Computed values

Task: estimate the RPBE//rev-vdW-DF2 result for the surface reaction MoO(OH)Cl(ads) → MoOCl(ads) + OH(ads) on Mo/N-terminated β-Mo2N(001).
Answer: energy barrier for the surface reaction from the adsorbed initial state 0.53 eV

Q: What does ωB97M-V/SMD//B3LYP-D4 give for the HF-aided aqueous reaction of water with the SiO2 model cluster Si(OH)3-OSiH3 that breaks the Si–O bond (3 further explicit waters, etchant at 1 mol/L, an alternative to the lowest path found, associative path) (remark: this method missed its lab check)?
A: The Δ‡G at 25 °C (greatest increase from the reactants or any preceding local minimum) is 87.9 kJ/mol.